Simulation summary

When RbCrF<sub>5</sub> (space group Pmc2<sub>1</sub>) is calculated with HSE06, the theoretical smallest direct band-gap energy E<sub>g</sub>,dir is 3.39 eV.